Simulation summary

compound  system  functional  remark  free energy of adsorption with harmonic vibrational contributions at 200 °C and 10 Pa [eV]  free energy of adsorption with harmonic vibrational contributions at 300 °C and 10 Pa [eV]  free energy of adsorption with harmonic vibrational contributions at 400 °C and 10 Pa [eV]
AlI$_3$ adsorbate on Al/Cu-terminated θ-phase CuAl$_2$(101)  -  RPBE//rev-vdW-DF2  the same calculation in rev-vdW-DF2 missed its lab check on binding energies  0.40  0.66  0.92
O$_2$ adsorbed on the Al-terminated NiAl(100) surface  -  r2SCAN+rVV10//rev-vdW-DF2  the same calculation in rev-vdW-DF2 missed its lab check on binding energies; some starts fell apart, so it may be short-lived  -2.76  -2.52  -2.29
C$_2$H$_2$–TiSi$_2$(131) adsorption system (Strukturbericht C54 substrate, Si/Ti termination, Miller indices in the a < b < c setting)  -  optB88-vdW//rev-vdW-DF2  the same calculation in rev-vdW-DF2 missed its lab check on binding energies  -1.55  -1.29  -1.03
Ir(CH2CHCH2)(CO)3 adsorbed on Ir(100)  -  r2SCAN+rVV10//rev-vdW-DF2  the same calculation in rev-vdW-DF2 missed its lab check on binding energies  -4.22  -3.90  -3.58
CH$_3$NCH$_2$ on Al/Ru-terminated RuAl(110)  -  RPBE//rev-vdW-DF2  the same calculation in rev-vdW-DF2 missed its lab check on binding energies  0.47  0.75  1.02
SiF4 adsorbed on Si-terminated HfSi(210) (axes b < c < a)  -  rev-vdW-DF2  this method missed its lab check on binding energies  0.74  0.95  1.16
cod adsorbed on Al/Cu-terminated η2-CuAl(001) (axes b < c < a)  cod: 1,5-cyclooctadiene  rev-vdW-DF2  this method missed its lab check on binding energies  -0.03  0.25  0.53
Al(C$_2$H$_5$)$_2$Cl adsorbed on the Al-terminated Ni$_2$Al$_3$(10-11) surface  -  rev-vdW-DF2  this method missed its lab check on binding energies  -0.54  -0.27  -0.01
SiHCl$_3$–NiSi(010) adsorption system (nickel/silicon surface termination, Miller indices in the b < a < c setting)  -  r2SCAN+rVV10//rev-vdW-DF2  the same calculation in rev-vdW-DF2 missed its lab check on binding energies; some starts fell apart, so it may be short-lived  0.04  0.30  0.56
Ti(CH3CH(CH3)O)4 adsorbed on Si/Ti-terminated Ti5Si3(0001)  -  optB88-vdW//rev-vdW-DF2  the same calculation in rev-vdW-DF2 missed its lab check on binding energies  -2.09  -1.72  -1.34